According to DD-PBE0 on HSE06 geometries, the Sc_Hf–Hᵢ complex in hafnium(IV) oxide [Pca2₁] (charge -1, spin 1/2, about C1 symmetry) (remark: this charge is never the stable one; the electron may be partly the host's own) has a spin population summed over all H atoms of 0.26 electrons, a spin population summed over all Hf atoms of 0.42 electrons, a spin population summed over all O atoms of 0.32 electrons and a spin population summed over all Sc atoms of 0.00 electrons. At the r²SCAN on HSE06 geometries level, the Hᵢ–Hᵢ complex in C-type yttrium sesquioxide (charge +1, spin 1/2, about C1 symmetry) (remark: this charge is never the stable one) shows a spin population summed over all H atoms of 0.56 electrons, a spin population summed over all O atoms of 0.44 electrons and a spin population summed over all Y atoms of 0.00 electrons.